scalar-relativistic Hartree-Fock gives an isolated pair of neutral Na and Se atoms (lowest electronic state found, relative to the separate atoms) (remark: not checked against measurements) an interaction potential at an internuclear distance of 1.8 Å of 2.798 eV, an interaction potential at an internuclear distance of 2 Å of 0.678 eV and an interaction potential at an internuclear distance of 2.2 Å of -0.619 eV.

scalar-relativistic MP2 gives a free pair of neutral boron and scandium atoms (zero of energy at infinitely separated atoms, lowest electronic state obtained) (remark: not checked against measurements) an interaction potential at an internuclear distance of 0.1 Å of 7850.1 eV, an interaction potential at an internuclear distance of 0.125 Å of 5526.2 eV, an interaction potential at an internuclear distance of 0.15 Å of 4094.6 eV, an interaction potential at an internuclear distance of 0.2 Å of 2452.4 eV, an interaction potential at an internuclear distance of 0.25 Å of 1560.0 eV and an interaction potential at an internuclear distance of 0.3 Å of 1034.7 eV.

scalar-relativistic Hartree-Fock gives an isolated pair of neutral I and Pt atoms (lowest electronic state found, relative to the separate atoms) (remark: not checked against measurements; lacks spin-orbit coupling, which matters here) an interaction potential at an internuclear distance of 1.2 Å of 141.5 eV, an interaction potential at an internuclear distance of 1.3 Å of 91.51 eV, an interaction potential at an internuclear distance of 1.4 Å of 58.59 eV, an interaction potential at an internuclear distance of 1.5 Å of 37.34 eV, an interaction potential at an internuclear distance of 1.6 Å of 23.51 eV and an interaction potential at an internuclear distance of 1.8 Å of 8.568 eV.

scalar-relativistic ωB97M-V predicts that an isolated pair of neutral Ca and Mo atoms (lowest electronic state found, relative to the separate atoms) (remark: not checked against measurements) has an interaction potential at an internuclear distance of 2 Å of 2.172 eV, an interaction potential at an internuclear distance of 2.2 Å of 1.203 eV, an interaction potential at an internuclear distance of 2.4 Å of 0.745 eV, an interaction potential at an internuclear distance of 2.6 Å of 0.075 eV and an interaction potential at an internuclear distance of 2.8 Å of -0.286 eV.

scalar-relativistic CCSD(T) predicts that an isolated pair of neutral Zn and Pd atoms (lowest electronic state found, relative to the separate atoms) (remark: not checked against measurements) has an interaction potential at an internuclear distance of 0.6 Å of 1095.8 eV, an interaction potential at an internuclear distance of 0.7 Å of 614.5 eV, an interaction potential at an internuclear distance of 0.8 Å of 368.8 eV, an interaction potential at an internuclear distance of 0.9 Å of 230.3 eV, an interaction potential at an internuclear distance of 1 Å of 145.9 eV and an interaction potential at an internuclear distance of 1.1 Å of 93.02 eV.

scalar-relativistic MP2 predicts that a free pair of neutral titanium and krypton atoms (zero of energy at infinitely separated atoms, lowest electronic state obtained) (remark: not checked against measurements) has an interaction potential at an internuclear distance of 2.6 Å of 0.621 eV, an interaction potential at an internuclear distance of 2.8 Å of 0.403 eV and an interaction potential at an internuclear distance of 3 Å of 0.259 eV.

scalar-relativistic LDA predicts that an isolated pair of neutral As and Rh atoms (lowest electronic state found, relative to the separate atoms) (remark: not checked against measurements) has an interaction potential at an internuclear distance of 0.3 Å of 9213.0 eV, an interaction potential at an internuclear distance of 0.35 Å of 6141.1 eV, an interaction potential at an internuclear distance of 0.4 Å of 4286.8 eV, an interaction potential at an internuclear distance of 0.45 Å of 3099.0 eV, an interaction potential at an internuclear distance of 0.5 Å of 2210.1 eV and an interaction potential at an internuclear distance of 0.6 Å of 1173.3 eV.

scalar-relativistic Hartree-Fock predicts that an isolated pair of neutral Mn and Ga atoms (lowest electronic state found, relative to the separate atoms) (remark: not checked against measurements) has an interaction potential at an internuclear distance of 1.2 Å of 44.30 eV, an interaction potential at an internuclear distance of 1.3 Å of 29.44 eV, an interaction potential at an internuclear distance of 1.4 Å of 20.01 eV, an interaction potential at an internuclear distance of 1.5 Å of 13.85 eV, an interaction potential at an internuclear distance of 1.6 Å of 9.722 eV and an interaction potential at an internuclear distance of 1.8 Å of 4.945 eV.

scalar-relativistic r2SCAN predicts that an isolated pair of neutral Mn and La atoms (lowest electronic state found, relative to the separate atoms) (remark: not checked against measurements) has an interaction potential at an internuclear distance of 0.7 Å of 646.6 eV, an interaction potential at an internuclear distance of 0.8 Å of 386.9 eV and an interaction potential at an internuclear distance of 0.9 Å of 229.2 eV.

scalar-relativistic r2SCAN predicts that an isolated pair of neutral As and In atoms (lowest electronic state found, relative to the separate atoms) (remark: not checked against measurements) has an interaction potential at an internuclear distance of 1.3 Å of 44.68 eV, an interaction potential at an internuclear distance of 1.4 Å of 28.62 eV, an interaction potential at an internuclear distance of 1.5 Å of 18.17 eV, an interaction potential at an internuclear distance of 1.6 Å of 11.28 eV, an interaction potential at an internuclear distance of 1.8 Å of 3.683 eV and an interaction potential at an internuclear distance of 2 Å of 0.496 eV.

scalar-relativistic MP2 predicts that a free pair of neutral boron and carbon atoms (zero of energy at infinitely separated atoms, lowest electronic state obtained) (remark: not checked against measurements) has an interaction potential at an internuclear distance of 0.05 Å of 6367.7 eV, an interaction potential at an internuclear distance of 0.07 Å of 4098.9 eV, an interaction potential at an internuclear distance of 0.1 Å of 2491.7 eV, an interaction potential at an internuclear distance of 0.125 Å of 1784.1 eV, an interaction potential at an internuclear distance of 0.15 Å of 1331.3 eV and an interaction potential at an internuclear distance of 0.2 Å of 795.9 eV.

scalar-relativistic MP2 predicts that a free pair of neutral nickel and thallium atoms (zero of energy at infinitely separated atoms, lowest electronic state obtained) (remark: not checked against measurements; lacks spin-orbit coupling, which matters here; less sure, as one determinant describes the pair poorly) has an interaction potential at an internuclear distance of 1.5 Å of 19.68 eV.